First-principles data

compound, symmetry, system, theory, remark, result
Ca2Ni3P4, P-4m2, "Co substituting for Ni (site 1 of 3), 1 in 12", PET-OMat-S (machine-learned potential), -, substitution energy 0.13 eV
MoW2, -, "(101) thin film, ~12 Å thick ({310} of the parent cubic lattice), outermost W replaced by Cr", DFT-PBEsol, -, density of states within about 0.2 eV of the Fermi level 0.827 states/eV per atom; spin polarisation near the Fermi level 18.45 %; largest spin moment on one atom 1.738 μB
InGa5AlAs7, R3m, "neutral As vacancy (site 1 of 7), 42-atom cell, from the pure elements", DFT-r2SCAN, "doubtful: the cells may differ in a second way, such as a distortion that only some of them made, so their differences needn't come from the stated change", defect formation energy 3.69 eV
D019 Co3W, -, "Zn on the Co site, 1 in every 18 substituted", PET-OMat-S (machine-learned potential), -, substitution energy 0.90 eV
PdCu4In, F-43m, "Sn substituting for In, 1 in 4", r2SCAN+SOC, -, density of states within about 0.4 eV of the Fermi level 0.351 states/eV per atom
Ni2AuSn4, R-3m, "W substituting for Sn (10-fold site), 1 in 16", DFT-PBEsol, -, density of states within about 0.4 eV of the Fermi level 0.403 states/eV per atom
trigonal Ga3Se2S, "P3m1, trigonal", "Bi on the S site (site 2 of 2), 1 in every 6 substituted", r2SCAN+D3(BJ), -, substitution energy 2.68 eV
Zr2GaC, R3m, "(11-20) surface, 6.6 Å film", DFT-HSE06, -, density of states within about 0.2 eV of the Fermi level 0.675 states/eV per atom